{"formula": "tetragonal Hf3Sn2", "sg": "#127", "xc": "HSE06", "density of states within about 0.2 eV of the Fermi energy [states/eV per atom]": 0.533}
{"formula": "hexagonal MgAu2Ga", "sg": "#194", "case": "+1.5% biaxial strain in the (11-20) plane, other dimensions held", "xc": "r2SCAN", "density of states within about 0.2 eV of the Fermi energy [states/eV per atom]": 0.210, "strain energy per atom [meV atom⁻¹]": 5.486, "direction-averaged in-plane stress σ_ip (positive for tension) [GPa]": 3.166}
{"formula": "CrB-type ScSi", "sg": "Cmcm", "case": "+2% biaxial strain in the (100) plane", "xc": "mBEEF", "density of states within about 0.2 eV of the Fermi energy [states/eV per atom]": 0.515, "mean magnitude of the group velocity on the Fermi surface [10⁵ m/s]": 4.387, "strain energy per atom [meV atom⁻¹]": 7.773, "direction-averaged in-plane stress σ_ip (positive for tension) [GPa]": 3.931}
{"formula": "rhombohedral InBiS2", "sg": "#166", "case": "+2.4% biaxial strain in the (0001) plane", "xc": "HSE06", "density of states within about 0.2 eV of the Fermi energy [states/eV per atom]": 0.128}
{"formula": "Zr4TiC2Se", "sg": "P-6m2", "xc": "LDA", "density of states within about 0.2 eV of the Fermi energy [states/eV per atom]": 0.459}
{"formula": "hexagonal Zr6MnSn2", "sg": "#189", "xc": "PBEsol", "density of states within about 0.2 eV of the Fermi energy [states/eV per atom]": 1.091, "polycrystalline shear modulus in the Voigt-Reuss-Hill approximation [GPa]": 42.90, "polycrystalline Young's modulus (Hill) [GPa]": 114.4, "single-crystal elastic constant C11 [GPa]": 170.2, "single-crystal elastic constant C12 [GPa]": 81.13, "single-crystal elastic constant C13 [GPa]": 98.73}
{"formula": "trigonal Hf3S2Se2Te2", "sg": "#156", "case": "+5.4% shear strain between [1-100] and [0001]", "xc": "HSEsol", "density of states within about 0.2 eV of the Fermi energy [states/eV per atom]": 0.088}
{"formula": "monoclinic InB3N3Sb", "sg": "#8", "xc": "PBEsol", "density of states within about 0.2 eV of the Fermi energy [states/eV per atom]": 0.191}
{"formula": "trigonal Zr3CrAl2C2", "sg": "#156", "case": "on the lattice of Ta3CrAl2C2", "xc": "PBEsol", "density of states within about 0.2 eV of the Fermi energy [states/eV per atom]": 0.535}
{"formula": "LaCuCoP2", "sg": "I-4m2", "xc": "PBEsol", "density of states within about 0.2 eV of the Fermi energy [states/eV per atom]": 0.501}
{"formula": "monoclinic HfSn2S2Te2Se2", "sg": "#12", "xc": "vdW-DF3-opt1", "density of states within about 0.2 eV of the Fermi energy [states/eV per atom]": 0.268}
{"formula": "monoclinic Sn3VN", "sg": "#12", "xc": "vdW-DF2", "remark": "doubtful: the cells may differ in a second way, such as a distortion that only some of them made, so their differences needn't come from the stated change", "density of states within about 0.2 eV of the Fermi energy [states/eV per atom]": 0.579}